Q: What does MACE-MPA-0 (machine-learned potential) give for tetragonal Ir2O5Pb2 (space group No. 123)?
A: The V/N is 14 Å3/atom.

Q: What does PBEsol give for tetragonal BaHf2O6Pb (space group No. 123) (-4.5% (001) biaxial strain)?
A: The minimum optical phonon frequency ω_min at the Γ point (imaginary modes negative) is -165.3 cm-1.

Task: estimate the optB86b-vdW result for orthorhombic Co2H6SnZr (space group No. 38) (FM state) (remark: doubtful: it includes the strain energy of another functional's geometry).
Answer: formation enthalpy -0.1 eV/atom

Task: estimate the r2SCAN result for tetragonal Os2Si2Th (space group No. 139).
Answer: DOS within ~0.2 eV of EF 0.481 states/eV per atom

Task: estimate the GFN1-xTB (tight binding) result for trigonal Ge2Si (space group No. 164).
Answer: V/N 24 Å3/atom

Q: What does PET-OMat-S (machine-learned potential) give for cubic Co2Mo (space group No. 227)?
A: The formation enthalpy is 0.0 eV/atom.

Q: What does PBE give for rock-salt HfN (space group Fm-3m) (-2% uniaxial strain along [001])?
A: The DOS within ~0.2 eV of EF is 0.301 states/eV per atom, the mean magnitude of the group velocity on the Fermi surface is 10.82 10⁵ m/s and the uniaxial stress (+ tensile, − compressive) is -12.03 GPa.

Task: estimate the RPBE result for SiC (space group P63/mmc).
Answer: DOS within ~0.2 eV of EF 0.120 states/eV per atom and energy relative to the Cm phase 64.77 meV atom⁻¹

Q: What does optB88-vdW give for La2Ni5Cu5 (space group Amm2) (-1.5% biaxial strain in the (001) plane)?
A: The DOS within ~0.4 eV of EF is 0.535 states/eV per atom.

Task: estimate the PBE result for Hf5Nb3N8 (space group P2/m) (-0.5% uniaxial strain along [100]).
Answer: calculated E_gap 0.0 eV

Task: estimate the PBEsol result for monoclinic Al6As2P3Sb (space group No. 5) (shear strain of +2.4% between the [010] and [001] directions).
Answer: ⟨dNN⟩ 2.417 Å, minimum first-shell distance around P 2.377 Å and longest P–neighbour distance in the first coordination sphere 2.424 Å

Task: estimate the PBEsol result for orthorhombic AgAl2Cu5 (space group No. 38).
Answer: formation enthalpy -0.2 eV/atom

Q: What does PBEsol give for tetragonal Se5TaV (space group No. 107) (at p = 6 GPa)?
A: The mass density is 6.628 g/cm3, the ⟨dNN⟩ is 2.347 Å, the minimum first-shell distance around Ta is 2.436 Å, the longest Ta–neighbour distance in the first coordination sphere is 2.548 Å and the relative volume change is -37.88 %.

Q: What does PBE give for LaIrSi3 (space group I4mm)?
A: The formation enthalpy is -0.9 eV/atom.

Q: What does MACE-MPA-0 (machine-learned potential) give for LuYO3 (space group P3m1)?
A: The V/N is 13 Å3/atom.

Q: What does PET-OMat-S (machine-learned potential) give for orthorhombic Cl4CuNi (space group No. 65) (remark: doubtful: it relaxed to a cell whose proportions differ from the given one's by over 8%)?
A: The V/N is 21 Å3/atom.